First-principles data

At the r²SCAN level, tetragonal Al3Cu2Nb [No. 123] (fixed NbPd2Al3 cell) shows an electronic DOS in a window of about ±0.2 eV centered on the Fermi energy of 0.374 states/eV per atom, an intraband plasma frequency ωp (isotropic average) of 4.918 eV, a bare in-plane plasma frequency ωp,ab of 5.041 eV, an intraband plasma frequency ωp (E ∥ c) of 4.662 eV, a bulk resistivity × MFP, directional mean of 13.15 10⁻¹⁶ Ω m² and a bulk resistivity × MFP, basal plane of 12.29 10⁻¹⁶ Ω m². According to GGA-PBEsol, tetragonal Al5Ni2IrRu2 [No. 99] (uniaxial strain ε = -1.5% along [100]) has an electronic DOS in a window of about ±0.2 eV centered on the Fermi energy of 0.432 states/eV per atom, an E(ε) − E(0) of 1.956 meV/atom and a σ (uniaxial, tension positive) of -3.388 GPa. According to OFR2, tetragonal IrNb [No. 123] (under uniaxial strain of -1.5% in the [100] direction, other dimensions fixed) has an electronic DOS in a window of about ±0.2 eV centered on the Fermi energy of 0.800 states/eV per atom, an average vF of 6.306 10⁵ m/s, an E(ε) − E(0) of 5.848 meV/atom and a σ (uniaxial, tension positive) of -7.511 GPa. According to r²SCAN, cubic TaSnF6 [No. 225] (fixed FeTaF6 cell) has an electronic DOS in a window of about ±0.2 eV centered on the Fermi energy of 1.536 states/eV per atom. According to r2SCAN+rVV10, CrB-type YGe [No. 63] has an electronic DOS in a window of about ±0.2 eV centered on the Fermi energy of 0.451 states/eV per atom and an average vF of 5.031 10⁵ m/s. At the LDA level, tetragonal Co2CaSiSb [No. 107] ((001) plane strained biaxially by +2.4%, remaining dimensions unchanged) shows an electronic DOS in a window of about ±0.2 eV centered on the Fermi energy of 0.777 states/eV per atom. At the TM level, trigonal AgB [No. 164] shows an electronic DOS in a window of about ±0.2 eV centered on the Fermi energy of 0.342 states/eV per atom and an average vF of 8.054 10⁵ m/s. According to rVV10, orthorhombic AgAu2SrGe [No. 44] has an electronic DOS in a window of about ±0.2 eV centered on the Fermi energy of 0.457 states/eV per atom. According to OFR2, trigonal Mo2W2ZrC5 [No. 156] (fixed TaW2Mo2C5 cell) has an electronic DOS in a window of about ±0.2 eV centered on the Fermi energy of 0.368 states/eV per atom. At the HISS level, cubic Ag4PdCa [No. 216] shows an electronic DOS in a window of about ±0.2 eV centered on the Fermi energy of 0.241 states/eV per atom. At the LAK level, cubic InCuCoTi [No. 216] shows an electronic DOS in a window of about ±0.2 eV centered on the Fermi energy of 0.984 states/eV per atom and an average vF of 2.368 10⁵ m/s. According to LDA, CsCl-type ZrRu has an electronic DOS in a window of about ±0.2 eV centered on the Fermi energy of 0.323 states/eV per atom and an average vF of 7.002 10⁵ m/s.